Calculated properties

hexagonal ordered Mo₀.₅W₀.₅N₂ (P6̄m2), +3% biaxial (112̄0) strain at constant perpendicular cell length / HSE06 / calculated energy gap 1.35 eV
rhombohedral B₆Bi (R3̄m) / r²SCAN / calculated energy gap 1.00 eV
KMnC3N3 (Fm-3m) / LDA / calculated energy gap 0.00 eV
GaAl4BP6 (Cm) / GGA-PBEsol / calculated energy gap 0.95 eV
PtPdGe2 (Pmn21) / LAK / calculated energy gap 0.00 eV
orthorhombic Cs₂UO₄ (Cmmm), +1% uniaxial deformation along [100] / r²SCAN+SOC / calculated energy gap 1.93 eV
PtPdGeSi (P4mm) / HSE06 / calculated energy gap 0.00 eV
tetragonal HfPdCo (I4mm) / LDA / calculated energy gap 0.00 eV
tetragonal Ca₂Au₅Al₂ (P4/mmm), -0.5% equibiaxial strain in (100) / SG4 / calculated energy gap 0.00 eV
trigonal InGa₅P₃Sb₃ (P3m1) / LDA / calculated energy gap 0.00 eV
cubic TaMo₁₅ (Pm3̄m) / MS1 / calculated energy gap 0.00 eV
orthorhombic LiAg₂Cl₃ (Cmmm) / HSE06 / calculated energy gap 2.58 eV
C31H27NO (P1), +1.2% biaxial strain in the (100) plane / HSE06+D3(BJ) / calculated energy gap 2.67 eV
monoclinic BiAs₇S₁₂ (Pm), -1.6% equibiaxial strain in (010) / HSE06+D3(BJ) / calculated energy gap 1.53 eV
orthorhombic CSe₂ (Cmce) / rev-vdW-DF2 / calculated energy gap 1.72 eV
tetragonal MgNi₂B₂ (I4/mmm) / GGA-PBEsol / calculated energy gap 0.00 eV
orthorhombic Al₂TiO₅ (Pnnm) / LDA / calculated energy gap 3.64 eV
HgGa2Se4 (I-4), on the lattice of HgGa2S4 / PBE0@PBE / calculated energy gap 2.64 eV; vs experiment: unstrained HgGa2Se4 (I-4): band gap = 1.95 eV (300 K, unpolarized, optical absorption)
triclinic C₇H₇ClO₄ (P1̄) / DD-PBE0 / calculated energy gap 5.46 eV
HgBeP (P63/mmc), on the lattice of NaBeP / HSE06 / calculated energy gap 0.00 eV
Cu7Sn3 (C2/m), +1.5% uniaxial strain along [001] / HSE06 / calculated energy gap 0.00 eV
monoclinic Zn₄AtI₇ (Cm) / LDA / calculated energy gap 1.41 eV
orthorhombic Zr₃AlSe (Cmcm) / HSE06 / calculated energy gap 0.00 eV
Mo3VSe3Te5 (P3m1) / HSE06 / calculated energy gap 0.00 eV